Computed values

aqueous [HfCl(OH)$_3$(H$_2$O)$_2$] complex, octahedral, singlet by B3LYP-D4/C-PCM with 12 explicit outer waters => mean bond length from Hf to Cl 2.569 Å, mean bond length from Hf to hydroxide 2.022 Å, mean bond length from Hf to water 2.283 Å, number of hydrogen bonds donated to the outer waters 6, number of hydrogen bonds accepted from the outer waters 5